First-principles data

Ge migration by the vacancy mechanism in Ru2Al3 (I4/mmm) (starting from Ge on Ru's site and a vacancy of Ru, whose lowest pair has Ge moved to Al's site) was studied in r2SCAN, where its germanium Bader net charge in the minimum-energy state equals -0.96 e, its m_Ge, lowest-energy state equals 0 μB, its defect relaxation volume in the ground state equals 3.7 Å³, its minimum Ge-Ru distance in the ground state equals 2.48 Å and its minimum Ge-Al distance in the ground state equals 2.65 Å.